First-principles data

| Formula | Space group | System | Functional | Remark | Defect formation energy [eV] |
|---|---|---|---|---|---|
| ZnSn2 | Fm-3m | neutral Sn self-interstitial, 24-site supercell, μ_Sn at the Sn-rich limit | vdW-DF-cx | doubtful: it includes the strain energy of another functional's geometry | 1.48 |
| Ti2TaSn | P42/mmc | neutral Ta vacancy, 32-atom cell, from the pure elements | r²SCAN | - | 1.33 |
| Fr2AgSbCl6 | Fm-3m | neutral Fr-site vacancy, vs. pure elements, 30 atoms/cell | r²SCAN | - | 4.42 |
| Zr2AuZn | P4/mmm | neutral Au-on-Zn antisite, vs. pure elements, 32 atoms/cell | HSE06 | doubtful: it includes the strain energy of another functional's geometry | -0.30 |
| Cd2Hg2SSe3 | Pm | neutral Hg vacancy (next to 4 Se), 32-atom cell, from the pure elements | r2SCAN+SOC | doubtful: it includes the strain energy of another functional's geometry | 2.46 |
| Pb3SnSe2Te2 | R3m | neutral Sn-on-Se antisite (next to 6 Pb), 32-atom cell, from the pure elements | HSE06 | doubtful: it includes the strain energy of another functional's geometry | 2.92 |
| YPt2Pd | P4/mmm | neutral Y-site vacancy, vs. pure elements, 32 atoms/cell | HSE06 | doubtful: it includes the strain energy of another functional's geometry | 6.43 |
| TaNb2VN4 | P3m1 | neutral vanadium-site vacancy, vs. pure elements, 32 atoms/cell | SOGGA | doubtful: it includes the strain energy of another functional's geometry | 4.47 |
| Rb2NaInF6 | Fm-3m | neutral Li interstitial, 30-atom cell, from the pure elements | GGA-PBEsol | - | 0.34 |
| W5MoIr5Cu | Pm | neutral W-site vacancy (site 1 of 5), vs. pure elements, 24 atoms/cell | r2SCAN+SOC | - | 3.09 |
| Ba3SrFe2O9 | P-3m1 | neutral Fe-site vacancy, vs. pure elements, 45 atoms/cell | MS-B86bl | not the ground state; doubtful: it includes the strain energy of another functional's geometry | 8.17 |
| Au8Ag3In2 | Cmmm | neutral Ag-on-In antisite, vs. pure elements, 26 atoms/cell | BEEF-vdW | doubtful: it includes the strain energy of another functional's geometry | 0.37 |
| Ta2Nb2Mn | I4/mmm | neutral Nb vacancy, 25-atom cell, from the pure elements | SCAN | doubtful: it includes the strain energy of another functional's geometry | 2.94 |
| Hf5Bi4 | I4/m | neutral Bi interstitial, 27-atom cell, Bi-rich | MACE-MPA-0 (machine-learned potential) | - | 2.64 |
| Co9Se8 | I4/mmm | neutral Se-site vacancy (4-fold site), 34-site supercell, μ_Se at the Se-rich limit | r²SCAN | doubtful | 2.32 |
| GeSi4C | Imm2 | neutral C-on-Si antisite (next to 1 C), vs. pure elements, 30 atoms/cell | GGA-PBEsol | - | 1.41 |
| Zn4SSe3 | P3m1 | neutral interstitial Cu atom, vs. pure elements, 32 atoms/cell | LDA | doubtful: it includes the strain energy of another functional's geometry | 2.39 |
| RuRhAl12 | Amm2 | neutral Rh self-interstitial, vs. pure elements, 28 atoms/cell | r²SCAN | doubtful: it includes the strain energy of another functional's geometry | -1.17 |
| Ga6PAs4Sb | Pmm2 | neutral Sb-on-Ga antisite (site 3 of 6), vs. pure elements, 24 atoms/cell | LDA | doubtful: it includes the strain energy of another functional's geometry | 2.00 |
| PtPd6Au2 | C2/m | neutral Pd vacancy (next to 1 Au, 8 Pd and 3 Pt), 36-atom cell, from the pure elements | r²SCAN | - | 1.20 |
| VPtGa | I4mm | neutral Pt-on-Ga antisite, vs. pure elements, 27 atoms/cell | GGA-PBEsol | - | -0.52 |
| La2ScPt3Si4 | P-4m2 | neutral La-site vacancy, vs. pure elements, 30 atoms/cell | mBEEF | doubtful: it includes the strain energy of another functional's geometry | 5.06 |
| LaAl3Ge2 | P6_3/mmc | neutral interstitial H atom, vs. pure elements, 48 atoms/cell | HSE06 | doubtful: it includes the strain energy of another functional's geometry | 0.09 |
| Al4CN2O | I-42m | neutral C-site vacancy, vs. pure elements, 40 atoms/cell | AM05 | doubtful: it includes the strain energy of another functional's geometry | 3.61 |